First-principles data

rev-vdW-DF2 gives O on Se's site beside a vacancy of Se across the layer in free-standing monolayer 2H-MoSe2 a favoured charge state q for EF in the middle of the gap of 0.00 e.

r2SCAN+rVV10//rev-vdW-DF2 predicts that decomposition of adsorbed CCHCH2CCCHCHC to adsorbed CCH2CHC and adsorbed CCHCHC on the Ru(0001) surface (remark: not checked against measurements) has an energy change of the surface reaction, each species adsorbed on its own of -0.59 eV.